Calculated properties

a Si vacancy near the interface of SiO2 on 4H-SiC(11-20), 3.8 Å into the 4H-SiC from interface 1, at a site bonded to 4 C by hybrid DFT (HSE06) (remark: one site in one model; the defect moves or rebonds away from this site; this method missed its lab check) -> vertical +2 → +1 trap level referenced to the VBM of 4H-SiC 1.51 eV, E_relax after vertical transition (+2 → +1) 0.37 eV, vertical +1 → +2 trap level referenced to the VBM of 4H-SiC 0.75 eV, E_relax after vertical transition (+1 → +2) 0.38 eV, ΔQ = (Σ mi ΔR_i²)^½ between charge states +2 and +1 0.8 amu^½ Å